## Pnma SrY2O4(001) on Pm-3m Ca3BiN(110)
r2SCAN+rVV10 with HSE06 band edges results
VBM of SrY$_{2}$O$_{4}$ relative to Ca$_{3}$BiN: -4.61 eV
CBM of SrY$_{2}$O$_{4}$ relative to Ca$_{3}$BiN: -0.02 eV

## ScAl$_{3}$/CdTe (001)
DFT-r2SCAN results
interface energy: 0.44 J m⁻²

## γ-LiAlO2-structured LiAlO$_{2}$ (100) with a Mo (110) overlayer
r2SCAN+rVV10 results
interlayer distance at the interface: 2.10 Å

## TiSi$_{2}$ (010) (C54 type) with a Cd (0001) overlayer
r2SCAN+rVV10 results
ideal work of separation: 1.48 J m⁻²
min(W$_{sep}$, 2γ_metal): 0.92 J m⁻²
contact angle θ: 0 degrees
interlayer distance at the interface: 2.02 Å